AbA BcB-stacked Janus bilayer MoSSe (Se-Mo-S/S-Mo-Se), in-plane lattice strained +2% along both axes, site letters run upward, cations lowercase and anions uppercase / r2SCAN+rVV10 (remark: not checked against measurements) / interlayer spacing between the facing atomic planes 3.040 Å / electrostatic potential step (vacuum above minus below) -70.0 mV / interlayer shear mode of rigid layers 19.4 cm-1 / interlayer breathing mode of rigid layers 32.9 cm-1 / splitting of the top two valence bands at K 72 meV / mean electrostatic potential at the upper layer's atoms minus the lower's -69.0 mV
bilayer of GaSe-type Ga2SSe (Se-Ga-Ga-S from the bottom) on HfS2 in AbC AbbA stacking, stacking listed bottom to top, anions in uppercase, layers strained to a common in-plane lattice constant / rev-vdW-DF2 (remark: not checked against measurements; sensitive to the choice of valence shells) / interlayer spacing between the facing atomic planes 3.077 Å
an antiparallel bilayer of H-WTe2 on SnS2 in AbC AcA stacking, sites lettered from the bottom, anions in capitals, strained to a common lattice / DFT-LDA (remark: not checked against measurements) / interlayer spacing between the facing atomic planes 2.967 Å / electrostatic potential step (vacuum above minus below) 345.7 mV / interlayer shear mode of rigid layers 22.6 cm-1 / interlayer breathing mode of rigid layers 32.5 cm-1
bilayer of GaSe-type Ga2SSe (S-Ga-Ga-Se from the bottom) on SnS2 in AbC AbbA stacking, stacking listed bottom to top, anions in uppercase, layers strained to a common in-plane lattice constant / DFT-LDA (remark: not checked against measurements) / interlayer spacing between the facing atomic planes 2.850 Å / electrostatic potential step (vacuum above minus below) 279.3 mV / interlayer shear mode of rigid layers 19.8 cm-1 / interlayer breathing mode of rigid layers 29.7 cm-1